{"formula": "β-Si3N4(0001) functionalized with 6.0 NH2 and 6.0 NH per square nanometer", "case": "reaction N-H* + Pt(MeCp)Me3 → N-Pt(MeCp)Me2* + CH4 (first ligand exchange), periodic cell with a 1.50 nm² cross section", "xc": "r²SCAN+rVV10", "remark": "this method missed its lab check on barriers", "ΔE‡ relative to the adsorbed reactants [eV]": 2.06, "ΔE‡ relative to separated reactants [eV]": 1.40, "backward activation energy from the adsorbed product complex [eV]": 1.20, "overall energy barrier including desorption (largest rise from any state to a subsequent one) [eV]": 2.06}
{"formula": "α-cristobalite SiO2(101) surface with 4.9 single silanol groups/nm²", "case": "reaction O-SiI3* + NH3 → O-SiI2(NH2)* + HI (co-reactant's ligand exchange; following O-H* + SiI4 → O-SiI3* + HI; the grafted Si is bonded to one O of the surface), periodic cell with a 1.63 nm² cross section", "xc": "HSE06-D3(BJ)//r²SCAN+rVV10", "remark": "r2SCAN+rVV10 missed its lab check on barriers", "ΔE‡ relative to the adsorbed reactants [eV]": 0.67, "ΔE‡ relative to separated reactants [eV]": -0.07, "ΔE‡_rev (from an intermediate) [eV]": 0.70, "overall energy barrier including desorption (largest rise from any state to a subsequent one) [eV]": 0.81}
{"formula": "GaN(000-1) surface with hydrogen adatoms", "case": "reaction InCH3(g) + H* → InH(CH3)* (insertion in a surface bond) at a surface N atom, 3/4 ML H, 1.05 nm² supercell", "xc": "ωB97M-V//r²SCAN+rVV10", "remark": "not checked against measurements", "activation energy with respect to the adsorbed reactant [eV]": 1.78, "apparent activation energy (TS relative to the separated reactants) [eV]": 0.55, "backward reaction barrier [eV]": 1.47}
{"formula": "Si(111):H (1 H per top Si)", "case": "etch step (*Si)GeF3 → *SiF + GeF2(g) (GeF2 leaving), periodic slab with a lateral area of 1.15 nm²", "xc": "rev-vdW-DF2//r²SCAN+rVV10", "remark": "r2SCAN+rVV10 missed its lab check on barriers", "Ea [eV]": 0.92}
{"formula": "bare Pt(111)", "case": "reaction WCl5 → WCl4* + Cl* (dissociative adsorption), 1.07 nm² cell", "xc": "r²SCAN+rVV10", "remark": "this method missed its lab check on barriers; its electronic state is in doubt", "activation energy with respect to the adsorbed reactant [eV]": 0.24, "apparent activation energy (TS relative to the separated reactants) [eV]": -2.71, "backward reaction barrier [eV]": 0.68}
{"formula": "GaF3(01-12) slab with one more GaF3 unit", "case": "ligand transfer F* + Hhfac → hfac* + HF, which hands hfac to the added Ga atom (originally bonded to 6 F), lateral cell area of 2.01 nm²", "xc": "rev-vdW-DF2//r²SCAN+rVV10", "remark": "r2SCAN+rVV10 missed its lab check on barriers; a bond has opened before the start, over an unknown barrier; a lower path may exist; a surface atom is also pulled from its site; the barrier may be largely the molecule's release from another site", "reaction barrier with respect to the adsorbed reactant [eV]": 0.56, "energy of the transition state relative to the isolated reactants [eV]": -0.14, "backward barrier from the adsorbed product state [eV]": 0.61}
{"formula": "dimerized Si0.5Ge0.5(100)-(2×1) with all dimer atoms singly capped by chlorine", "case": "etch step H(g) → H (on the site's neighbour Si), with none of the surface's bonds parted (the first reaction of H• near the Si-Si back bond of (*Si)2SiCl2; once the site has reacted with 1 Cl2), near the site: one Si that starts bonded to Si at 2.33, Si at 2.35, Si at 2.35 and Ge at 2.41 Å, 1.22 nm² cell", "xc": "rev-vdW-DF2//r²SCAN+rVV10", "remark": "r2SCAN+rVV10 missed its lab check on barriers; another bond may react more easily; includes the strain of a crowded layer; one random arrangement of the alloy; semilocal DFT tends to lower or remove radicals' barriers; the saddle may be that of another motion", "reaction barrier measured from the adsorbed initial state [eV]": 0.10, "E(TS) − E(separated reactants) [eV]": 0.03, "ΔE‡_rev [eV]": 0.99, "largest energy rise from any state to a later one on the reaction profile (overall barrier) [eV]": 0.10}
{"formula": "a-HfO2 surface, F surface density 6.7 nm⁻²", "case": "ligand transfer F* + SiCl(CH3)3 → Cl* + SiF(CH3)3, which hands Cl to a top Hf atom (originally bonded to 5 F and 1 O), lateral cell area of 1.19 nm²", "xc": "RPBE//r²SCAN+rVV10", "remark": "r2SCAN+rVV10 missed its lab check on barriers; one patch of a glass that a learned potential made; the barrier may be largely the molecule's release from another site; the surface is metastable, as it has a lower form", "reaction barrier with respect to the adsorbed reactant [eV]": 0.96, "energy of the transition state relative to the isolated reactants [eV]": 1.01, "backward barrier from the adsorbed product state [eV]": 0.81}